First-principles data

CuPt2(001) surface (Cmcm), 7.7 Å thick layer
functional: MEAM (force field)
E_surf: 2.09 J/m2